According to r²SCAN+rVV10 + transition-state theory with a kT/h prefactor, missing O atom near the interface of amorphous SiO2 with amorphous InGaZnO4, atomistic model 2 (1.2 Å into the amorphous InGaZnO4 from interface 1, total charge 0, reaction: the O vacancy + H2 → 2 H on its cations) (remark: one path at one site in one model; not checked against measurements) has a log10 of the forward rate constant (s⁻¹) from the ZPE-corrected barrier at 125 °C of -0.8 and a log10 of the forward rate constant (s⁻¹) from the ZPE-corrected barrier at 400 °C of 5.1. According to HSE06 + transition-state theory with a kT/h prefactor, a regular Si-Si bond near the interface of nitrided SiO2 on Si(001) (1.2 Å into the Si from interface 1, total charge 0, reaction: Si-Si + H2 → Si-H + H-Si) (remark: one path at one site in one model; not checked against measurements) has a log10 of the forward rate constant (s⁻¹) from the ZPE-corrected barrier at 125 °C of -15.1, a log10 of the forward rate constant (s⁻¹) from the ZPE-corrected barrier at 400 °C of -3.4, a log10 kr (s⁻¹, ZPE-corrected, T = 125 °C) of -1.7 and a log10 kr (s⁻¹, ZPE-corrected, T = 400 °C) of 4.5.